compound, system, method, remark, result
"Ru–Sb pair (neutral atoms, isolated)", "head-on impact, CM-frame energies, lowest electronic state obtained", scalar-relativistic LDA, not checked against measurements, minimum interatomic separation R_min in a collision at 1 eV 1.845 Å; minimum interatomic separation R_min in a collision at 3 eV 1.787 Å; minimum interatomic separation R_min in a collision at 10 eV 1.654 Å; minimum interatomic separation R_min in a collision at 30 eV 1.465 Å; minimum interatomic separation R_min in a collision at 100 eV 1.210 Å; minimum interatomic separation R_min in a collision at 300 eV 0.956 Å
Sb replacing Si at the coincidence interface between Si-terminated CoSi2(111) and Si-terminated 3C-SiC(111), "areal solute density 1/1.10 nm⁻², commensurate 9:13 surface cells, θ = 13.9°, ε(SiC) = 1.5%, 1.5%", DFT (PBEsol), "the same calculation in r2SCAN missed its lab check; an idealized interface, with no sites tried inside the SiC; includes a transfer of charge that parted faces wouldn't have", "Rice-Wang change in work of separation per solute atom, solute on the SiC fracture surface (negative if embrittling) -1.84 eV"
gas-phase reaction Si(CH3)2(N(CH3)2)2 + HOSiH2OSiH2OH → Si(CH3)2(N(CH3)2)(OSiH2OSiH2OH) + HN(CH3)2, second reactant: a molecular model of a pair of neighbouring silanols; surface modeled: silica, r2SCAN-D4//ωB97X-D3(BJ), "not checked against measurements; a proton relay through the neighboring OH wasn't searched, and can be far lower; part of the path wasn't followed, so the barrier may be higher", singlet TS enthalpy relative to isolated reactants (T = 298 K) 18.8 kJ mol⁻¹
"OH-terminated α-cristobalite SiO2(101), 4.9 single SiOH/nm²", "reaction O-HfI3* + H → O-HfI2* + HI (ligand's removal by a hydrogen atom; following O-H* + HfI4 → O-HfI3* + HI; the grafted Hf is bonded to one O and one OH of the surface), 1.63 nm² surface cell", ωB97M-V//r2SCAN+rVV10, not checked against measurements; no saddle was found, "ΔE‡_overall, largest rise from any state to a subsequent one, desorption step included 0.65 eV"
"Ne–W pair (neutral atoms, isolated)", "lowest electronic state found, classical scattering, repulsive part of the potential, vs. center-of-mass energy", scalar-relativistic Hartree-Fock, not checked against measurements, MTCS at 100 eV 3.38 Å²; MTCS at 300 eV 1.97 Å²; MTCS at 1000 eV 1.03 Å²; MTCS at 3000 eV 0.514 Å²
hydroxylated MgO(111) surface with 13.1 bridging OH groups per nm², "C atom (in C2H5S, which has no bond to the surface; bonded to 2 H, C and S) of the adsorbed product of the step OH* + EtSH → SEt* + H2O, adsorption density 1.09 nm⁻²", r2SCAN ΔSCF on r2SCAN+rVV10 geometries, not checked against measurements; the product may have lower forms, "core-level C 1s binding-energy shift (relative to C bonded to 2 H, C and S in gaseous EtSH) -3.29 eV; initial-state part of the C 1s shift (relative to C bonded to 2 H, C and S in gaseous EtSH) -1.97 eV; final-state (screening) part of the C 1s shift (relative to C bonded to 2 H, C and S in gaseous EtSH) -1.32 eV"
a-Si3N4 slab terminated by NH2 (4.3 nm⁻²) and NH (4.3 nm⁻²), "PCl3 adsorbed, 1.16 nm² supercell", rev-vdW-DF2//r2SCAN+rVV10, not checked against measurements; one patch of a glass that a learned potential made; the adsorbed molecule has a nearly broken bond; the slab has a lower form, "energy of molecular adsorption, with negative values meaning bound -0.86 eV"
"slab model of the orthorhombic Pca21 Hf0.5Zr0.5O2 (011) surface (free-standing, 8 cation layers)", "polar axis c, Hf and Zr in alternate planes, with 1 × (O²⁻ added on the positive face and O²⁻ taken off on the negative face) per 37 Å² cell", one-shot HSE06 on r2SCAN+rVV10 orbitals and geometries, this method missed its lab check; it may have no barrier to the lower form; only metastable; the k-mesh can miss a band edge, bulk-referenced ionization potential of the positively polarized surface 7.98 eV; bulk-based ionization potential (IP) of the negative polar face 6.52 eV
F_O defect in a-In-Zn-O (In/Zn = 1/3), "n-type limit (EF at the CBM), ½F2 and ½O2 reservoirs, O site with pre-defect bonds Zn–O 1.97, 1.99, 2.06 Å and In–O 2.22 Å", DD-PBE0, a learned potential made the glass; not checked against measurements; one site in one model, energy required to form the defect in charge state +1 -0.71 eV; energy required to form the defect in charge state -1 2.33 eV
amorphous-phase TiO2, "one Ar atom, at the bottleneck in one periodic cell, closest contact 2.50 Å between Ar of the gas and Ti of the glass, opening centred 1.16 Å from the nearest atom of the undisturbed structure", rev-vdW-DF2 on r2SCAN+rVV10 geometries, not checked against measurements; a learned potential made the glass; bonds of the glass change; the gas only turns or shifts at the saddle; the barrier is only a lower bound for its path; a lower path may be missing, "activation energy of permeability (peak of the lowest-barrier path across the glass, gas-phase reference) 4.40 eV; diffusion barrier (highest point on the lowest-barrier path through the glass, relative to the lowest-energy site) 3.36 eV"
N_O at the 180° domain wall on (010) in polar orthorhombic Hf0.5Zr0.5O2 (space group Pca2_1), "with the tetragonal pattern kept and the polar layers in register, cations ordered in planes that alternate along c, at -2% biaxial strain across the polar axis, charge -1, defect at (0.25, 0.75, 0.25) of the non-polar parent's cell, 3-fold O site, one defect per 53 Å² of wall, wall moving with oxygen staying in its cation tetrahedron", r2SCAN+rVV10, "not checked against measurements; the periodic cell distorts the wall's potential step; a lower state, in which the wall leaves or distant rows reverse, isn't counted; corrected for a drift in the clean cell's energy; uncorrected for its images' field, which can attract the wall", "barrier to the wall stepping through the defect in the more favorable direction 0.011 eV; ΔE‡ of the domain-wall step through the defect, harder direction 0.392 eV"
W on Ga's site with added H near the interface of amorphous SiO2 on amorphous InGaZnO4 (model 2), 2.5 Å into the amorphous InGaZnO4 from interface 1, r2SCAN meta-GGA, one site in one model; includes a wider rearrangement of the stack; the passivant doesn't stay bonded at the defect; an unsure charge correction; its depth differs with its charge; not checked against measurements, "E_bind (> 0 if bound) relative to interstitial H 5.0 Å into amorphous InGaZnO4, EF at VBM (a-InGaZnO4) 0.68 eV; energy to release H to an interstitial site 5.0 Å into amorphous InGaZnO4, Fermi level at the CBM of amorphous InGaZnO4 0.68 eV"